Calculated properties

gaseous AlH3, 10 Pa in 100 Pa of N2
functional: unimolecular rate theory on CCSD(T)//PBE0-D3(BJ)
remark: the same calculation in ωB97M-V missed its lab check on main-group rates
log10 k$_{uni}$ (k$_{uni}$ in s⁻¹, summed over all one-step decomposition channels) at 100 °C: -26.2
log10 k$_{uni}$ (k$_{uni}$ in s⁻¹, summed over all one-step decomposition channels) at 200 °C: -18.4
log10 k$_{uni}$ (k$_{uni}$ in s⁻¹, summed over all one-step decomposition channels) at 300 °C: -13.3
log10 k$_{uni}$ (k$_{uni}$ in s⁻¹, summed over all one-step decomposition channels) at 400 °C: -9.7